Calculated properties

formula & symmetry & system & theory & remark & Bader charge of the Ru atom in charge state 0 [e] \\
\hline
ordered ZnSe0.25S0.75 & #215 & Ru substituting for Zn, alloy with an ordered atomic arrangement & r2SCAN & this charge state isn't settled & 0.61 \\